Calculated properties

- B2 caesium auride, compare: structure: DFT (PBEsol) Eg (PBEsol) 0.79 eV [experiment: optical gap = 2.6 eV (CsCl type, 298 K)]
- Hf2AlN MAX phase (P63/mmc), compare: mixture: DFT (PBEsol) Eg (PBEsol) 0.00 eV